[HSE06] CoCu2Sn2 intermetallic in P-6m2, No. 187: bulk modulus = 120 GPa
[optB88-vdW] AgInGa4Te2S2Se4 in P2, No. 3: volume = 27 Å³/atom
[PBEsol] disilicon dinitride oxide in Cc, No. 9: static permittivity = 7; vs experiment: Si2N2O (Cmc21): static permittivity = 4.8 (ceramic, at 10 GHz)
[MS-PBEl] AlYSn2 intermetallic in I4/mmm, No. 139: density of states within about 0.2 eV of the Fermi level = 0.400 states/eV per atom, mean Fermi velocity = 8.017 10⁵ m/s
[AK13] cesium scandium telluride (CsScTe2) in P63/mmc, No. 194: computed band gap = 1.8 eV
[PBEsol] MgIn2ZrN4 in I-42m: static permittivity = 12
[LDA] fluorine in Fmmm, No. 69: volume = 11 Å³/atom
[DD-RSH-CAM] Y2CN2O2 in P-3m1, No. 164, under biaxial strain of +3% in the (0001) plane, other dimensions fixed: computed band gap = 6.0 eV
[r2SCAN] ReSTe in F-43m, No. 216: energy of formation = -0.5 eV/atom
[r2SCAN] LiCNS in R3m, No. 160: energy of formation = -0.5 eV/atom
[vdW-DF2] defect chalcopyrite cadmium gallium selenide in I-4, No. 82: energy of formation = -0.6 eV/atom
[PET-OMat-S (machine-learned potential)] BaCuSn3 in I4mm: volume = 28 Å³/atom